First-principles data

Calculations on the band of the skeletal bend at CH bonded to two C and Hf (the lower in wavenumber of 2 such; 2 modes per cell) at the reacting site after the step O-H* + HfCp(NMe2)3 → O-Hf(C5H5)(NMe2)2* + HNMe2 on α-cristobalite SiO2(101) with 4.9 single silanols per nm² (1.6 nm² cell) with r2SCAN+rVV10 (remark: such values missed their lab check in r2SCAN+rVV10; the product may have lower forms) yield an intensity-weighted mean harmonic frequency of 630 cm^-1 and an ω<sub>harm</sub> (D in place of H) of 551 cm^-1. With LDA, we obtain for HfO<sub>2</sub> in the tetragonal P42/nmc structure with Al replacing 12.5% of the cations, charge-balanced by vacancies on 3.12% of the O sites (fully relaxed, single Hf<sub>28</sub>Al<sub>4</sub>O<sub>62</sub> SQS) (remark: not checked against measurements; the tetragonal cell is distorted, and is tetragonal only on average) an average high-frequency dielectric constant ε<sub>∞</sub> of 4.87.